Computed values

Cs2AgRhF6 (space group Fm-3m, #225)
functional: PBEsol
shear modulus (Hill average): 16.17 GPa
Young's modulus (Hill average): 44.03 GPa
elastic constant C11: 77.51 GPa
elastic constant C12: 40.82 GPa
elastic constant C44: 14.86 GPa

HfTa3W4 (space group P4/mmm, #123)
functional: r2SCAN
volume: 17.2 Å³/atom

CdMgO2 (space group Cmc21)
functional: CHGNet 0.3.0 (machine-learned potential)
volume: 13.5 Å³/atom

yuanjiangite (AuSn)
functional: r2SCAN
density of states within about 0.2 eV of the Fermi level: 0.316 states/eV per atom
mean Fermi velocity: 12.05 10⁵ m/s

WMoIrRh (space group Pmmm, #47)
functional: LDA
volume: 14.3 Å³/atom

Hg3WN4 (space group I-42m, #121), [001] axis strained uniaxially by -2%
functional: r2SCAN
volume: 16.1 Å³/atom

Ca2Ir4ZnPb3 (space group P-4m2, #115)
functional: optB88-vdW
remark: doubtful: it includes the strain energy of another functional's geometry
formation energy: -0.10 eV/atom

HfNbInC (space group P-3m1, #164)
functional: r²SCAN+SOC
formation energy: -0.70 eV/atom